Calculated properties

At the r²SCAN level, MoSe<sub>6</sub>TaV<sub>2</sub> (space group R3) (P = 5 GPa) (remark: doubtful) shows a minimum optical phonon frequency ω<sub>min</sub> at the Γ point (imaginary modes negative) of 73.54 cm^-1.